First-principles data

r2SCAN+rVV10 predicts that a S adatom on Ag(111) has an adatom–Ag bond length (shortest) at the lowest-barrier diffusion transition state of 2.40 Å, a height h at the TS of the most favorable hop, above the top atom of the clean surface of 1.72 Å, a Bader charge at the saddle point for the most favorable hop of -0.63 e and an abs(μ_spin) on the adatom (Hirshfeld, easiest-hop saddle) of 0.00 μB.